Calculations on a (11-20) slab of NiAs-type chromium(II) telluride (4.0 Å thick film) with GGA-PBE yield a max. atomic spin moment m<sub>s</sub> of 4.298 μ_B.

Calculations on GaAl2N3 (P3m1) with GGA-PBE yield a lattice constant a of 3.158 angstrom and a c-axis lattice parameter of 15.30 angstrom.

With DFT-LDA, we obtain for a neutral H vacancy in CsCaH3 (R-3m) (under -1% of biaxial strain in the (111) plane (on the ordered crystal's own axes), 45-atom cell) a net magnetic moment of the simulation cell (spin only) of 1 μ_B and a max. atomic spin moment m<sub>s</sub> of 0.032 μ_B.

With PET-OMat-S (machine-learned potential), we obtain for YbBiSb (Amm2) a cell volume per atom of 28.1 Å3/atom.